Simulation summary

compound; space group; case; functional; result
LuPdGa2; Cmcm; -; r2SCAN meta-GGA; volume 18 Å³ per atom
La4Re6O19; I23; -; r2SCAN meta-GGA; "largest atomic moment 0.37 μB; magnetisation 0.00 T; size of the spin polarisation at Fermi level 0.00 %; lead of parallel spins over the best other order -6 meV per magnetic atom"
AcAs; #225; temperature: 300, bands: hse06, carriers: holes, doping: 19; AMSET without the carriers' screening of phonons (r2SCAN's bands fitted to HSE06's, with spin-orbit coupling); "Seebeck coefficient with 10¹⁹ holes per cm³ at 300 K by AMSET 220 μV/K; peak power factor with holes at 300 K by AMSET 11.9 μW/(cm K²); peak power factor with holes at 300 K by AMSET along the best axis 11.9 μW/(cm K²); ratio of the best axis's peak power factor with holes at 300 K by AMSET to the worst axis's at that doping 1.0; peak figure of merit with holes at 300 K for an assumed lattice 0.20"
Cu₂CdGeTe₃Se; #8; -; r2SCAN+rVV10; "density 6.00 g/cm³; energy above competing phases 25 meV/atom; cohesive energy 3.22 eV/atom"
KLiZnO₂; #12; -; r2SCAN+rVV10; volume 12 Å³ per atom
SnSe₅; #12; -; HSE06 hybrid DFT; formation energy 0.0 eV per atom
Cd₂AsI; #122; -; r2SCAN meta-GGA; "shear modulus 10 GPa; Young's modulus 28 GPa"
cubic antiperovskite trisodium oxybromide; -; -; HSE06 hybrid DFT; calculated band gap 3.4 eV